Computed values

Within PET-OMat-S (machine-learned potential), Hg₂S₅Te₂Zn₅ [R3m] is found to have a compression modulus of 52 GPa.

Within N12, Hg2Al [P21/m] (on the lattice of Ag2Al) is found to have a computed Eg of 0.00 eV.

Within DFT-PBEsol, S₃SeSiZn₂ [P1] is found to have a computed lowest direct bandgap of 2.333 eV.

hexagonal GeSb₄Te₇ was studied in rVV10, where its mean atomic volume equals 33.1 Å^3/atom.

Ge₄PdPt₃Ti₄ [P4̄3m] was studied in DFT-PBEsol, where its longitudinal sound speed in the polycrystalline material equals 5.094 km/s, its S-wave velocity of the polycrystalline material equals 2.561 km/s and its elastic-constant Debye temperature TD equals 331.1 K.

CaO₆PbW [P312] was studied in DFT (r2SCAN) (remark: without LO-TO splitting), where its highest phonon wavenumber at q = 0 (without LO–TO splitting) equals 768 cm⁻¹.

Within PET-MAD-S 1.6 (machine-learned potential), AgPt₂Sn [Fm3̄m] is found to have a mean atomic volume of 17.0 Å^3/atom.

NbP₂V [Pmc2₁] was studied in hybrid DFT (HSE06), where its computed Eg equals 0.00 eV.

Within SCAN, Ge₃MoSiW [Cm] (-1% axial strain in the [100] direction) is found to have an average DOS within approximately ±0.2 eV of the Fermi level of 0.117 states/eV per atom.

Within DFT-PBEsol, Ag₄SbSn [P4/mmm] (+1.5% isotropic strain within the (110) plane) (remark: doubtful) is found to have a strain energy of 3.451 meV atom⁻¹.

As₃Cd₄P₅ [P2] was studied in DFT-PBEsol (remark: doubtful), where its hole eff. mass (directional harmonic avg.) equals 0.195 mₑ.

Within AM05, Ag₂PdPt₅ [Amm2] is found to have an average DOS within approximately ±0.4 eV of the Fermi level of 1.084 states/eV per atom.

Within hybrid DFT (HSE06), AlCa₂In₃O₈ [Pm] is found to have a computed Eg of 4.00 eV.

BaFScSi [P4/nmm] (+1.5% isotropic strain within the (100) plane) was studied in evGW0@PBEsol, where its computed lowest direct bandgap equals 1.802 eV.

half-Heusler GeHfPt was studied in DFT (LDA), where its hole eff. mass (directional harmonic avg.) equals 0.343 mₑ, its Voigt–Reuss–Hill shear modulus equals 68.19 GPa, its VRH-averaged elastic modulus E equals 181.0 GPa, its elastic tensor component C11 equals 238.6 GPa and its elastic tensor component C12 equals 142.6 GPa.

O₈V₂Zn₃ [P1̄] (pressurized to 15 GPa) was studied in hybrid DFT (HSE06), where its mean atomic volume equals 10.2 Å^3/atom.